Computed values

With LDA, we obtain for a (100)-cut slab of Ca2Ir2In (ca. 10 Å thick, in the ordered crystal's own setting, outermost Ca sites occupied by Ba) a density of states N(E) averaged over approximately EF ± 0.2 eV of 0.538 states/eV per atom.
With optB88-vdW, we obtain for LuScMn2Ru2Si4 in C222 (remark: doubtful: it includes the strain energy of another functional's geometry) a formation energy from the elements of -0.64 eV per atom.
With HISS+SOC, we obtain for the (110) surface of ZrIrCoZn in F-43m (8.7 Å film) a work function Φ of 4.06 eV.
Calculations on a (100)-cut slab of TiIrAu (ca. 13 Å thick, in the ordered crystal's own setting, outermost Au sites occupied by Cu) with GGA-PBEsol yield a work function Φ of 4.68 eV.
Calculations on the (100) facet of MgTi2Ir2 in P4/mbm (film thickness 11.1 Å) with r²SCAN+SOC yield a work function Φ of 3.95 eV.
With HSE, we obtain for Mg2Pd3Pb in C2/m a density of states N(E) averaged over approximately EF ± 0.4 eV of 0.299 states/eV per atom.
With HISS, we obtain for Ta4Cr7Mo in C222_1 (middle dopant pair) a density of states N(E) averaged over approximately EF ± 0.4 eV of 0.525 states/eV per atom.
With RS-DDH, we obtain for zinc at the selenium position (site 2 of 2) in gamma-gallium(II) selenide in R3m (site fraction 1/14) a calculated energy of the lowest unoccupied state relative to the highest occupied state of 0.802 eV, a M_tot per cell of 2 μ_B and a maximum atom-resolved spin moment of 0.216 μ_B.